{"compound": "TlRb2I3", "space_group": "Immm", "method": "PET-OMat-S (machine-learned potential)", "shear modulus (Hill average) [GPa]": 4.89, "Young's modulus (Hill average) [GPa]": 12.71, "Poisson's ratio (Hill average)": 0.299, "longitudinal speed of sound in a polycrystal [km/s]": 2.018, "transverse speed of sound in a polycrystal [km/s]": 1.081, "elastic Debye temperature [K]": 97.58}
{"compound": "ordered Cd0.8Hg0.2Te", "space_group": "R3m", "system": "shear strain of +4.5% between the [11-20] and [0001] directions", "method": "Stillinger-Weber (force field)", "remark": "without LO-TO splitting", "highest zone-center phonon frequency [cm⁻¹]": 204}
{"compound": "SrPt5", "space_group": "P6/mmm", "system": "+2.4% biaxial strain in the (10-10) plane", "method": "hybrid DFT (HSE06)", "lowest optical phonon at the zone centre (negative if imaginary) [cm⁻¹]": 55.10}
{"compound": "tetragonal TaYBa2O6", "method": "PET-OMAD-S (machine-learned potential)", "volume [Å³ per atom]": 15}
{"compound": "AuZn3", "space_group": "Pm-3m", "method": "DFT (PBEsol)", "lowest optical phonon at the zone centre (negative if imaginary) [cm⁻¹]": 81.37}
{"compound": "Cu2BaSi2N", "space_group": "I4/mmm", "method": "hybrid DFT (HSE06)", "lowest optical phonon at the zone centre (negative if imaginary) [cm⁻¹]": 103.6}
{"compound": "ZnCd2MgSO3", "space_group": "Pm", "system": "+1.6% [010] uniaxial strain, lateral dimensions fixed", "method": "HLE16", "calculated band gap [eV]": 2.3}
{"compound": "NaGeAs", "space_group": "P63mc", "method": "DFT (r2SCAN)", "mean lattice thermal conductivity at 300 K [W/(m K)]": 3.810, "lattice thermal conductivity across the c axis at 300 K [W/(m K)]": 4.801, "lattice thermal conductivity along the c axis at 300 K [W/(m K)]": 1.826, "mean lattice thermal conductivity at 300 K with a single isotope of each element [W/(m K)]": 3.882}
{"compound": "Be4Se3O", "space_group": "P-43m", "system": "+2% [110] uniaxial strain, lateral dimensions fixed", "method": "DFT (LDA)", "energy relative to the unstrained cell [meV/atom]": 3.362, "uniaxial stress, positive in tension [GPa]": 3.899}
{"compound": "Co3Ni2Cu", "space_group": "P4/mmm", "method": "DFT (PBEsol)", "calculated band gap [eV]": 0.0}
{"compound": "ZrVNb2N4", "space_group": "Pmm2", "method": "DFT (PBEsol)", "elastic Debye temperature [K]": 729.9}
{"compound": "ordered Mg0.5Hg0.5Se0.5Te0.5", "space_group": "R3m", "method": "DFT (PBEsol)", "shear modulus (Hill average) [GPa]": 13.56, "Young's modulus (Hill average) [GPa]": 36.72, "elastic constant C11 [GPa]": 68.98, "elastic constant C12 [GPa]": 35.65, "elastic constant C13 [GPa]": 27.45}